First-principles data

ZrSnS2Te2 in P-3m1 by r2SCAN meta-GGA (remark: doubtful: it includes the strain energy of another functional's geometry) -> formation energy -0.76 eV/atom